DFT results

Formula; Case; Functional; Remark; Dissociation energy (T = 0 K) [eV]
gas-phase dissociation SnH3(OMe)⁻ → SnH3⁻ + OCH3; -; ωB97M-V//ωB97X-D3(BJ); "not checked against measurements; the ion is at best metastable"; 1.34
gas-phase dissociation GeH2(iPr)⁺ → GeH2 + iPr⁺; -; ωB97M-V//ωB97X-D3(BJ); not checked against measurements; 2.01
dissociation of rearranged CrI2⁺ into CrI and I⁺ in the gas phase; -; ωB97M-V//ωB97X-D3(BJ); "not checked against measurements; includes a large, rough spin-orbit shift"; 3.71
gas-phase dissociation TeH(SMe)⁻ → Te(SMe) + H⁻; -; ωB97M-V//ωB97X-D3(BJ); not checked against measurements; 2.59
gas-phase dissociation WO2H(OiPr)⁻ → WO2(OiPr)⁻ + H; -; ωB97M-V//ωB97X-D3(BJ); not checked against measurements; 2.62
gas-phase dissociation TeO2(OH)⁺ (rearranged) → TeO2 + OH⁺; -; ωB97M-V//ωB97X-D3(BJ); not checked against measurements; 5.35
NbF5(PH3)⁻(g) → NbF5⁻(g) + PH3(g); -; ωB97M-V//ωB97X-D3(BJ); not checked against measurements; 0.23
gas-phase dissociation BH2Ph⁺ → BHPh + H⁺; -; ωB97M-V//ωB97X-D3(BJ); not checked against measurements; 8.90
the gas-phase dissociation CH3Cl⁺ → CH2Cl + H⁺; -; ωB97M-V//ωB97X-D3(BJ); not checked against measurements; 6.54
gas-phase dissociation dmap⁻ → CH2NMe2⁻ + MeCHO; parent molecule: 1-dimethylamino-2-propoxyl radical; ωB97M-V//ωB97X-D3(BJ); not checked against measurements; 2.10
dissociation of gaseous InOCl⁺ into InCl and O⁺; -; ωB97M-V//ωB97X-D3(BJ); not checked against measurements; 6.55
gas-phase dissociation CF3OCHF2⁻ (in loosely held pieces) → CHF2O + CF3⁻; parent molecule: difluoromethyl trifluoromethyl ether; ωB97M-V//ωB97X-D3(BJ); not checked against measurements; 3.07